Task: estimate the r2SCAN result for Sc4FeCu (space group P4/mmm).
Answer: stiffness matrix element C11 97.3 GPa, stiffness matrix element C12 66.3 GPa, stiffness matrix element C13 47.6 GPa, stiffness matrix element C33 100 GPa, stiffness matrix element C44 36.8 GPa and stiffness matrix element C66 35.6 GPa

Task: estimate the r2SCAN result for Nb5Mo4Pt (space group P4/mmm).
Answer: reflectance at 450 nm 57 %, reflectance at 550 nm 60 %, reflectance at 633 nm 65 % and reflectance at 650 nm 66 %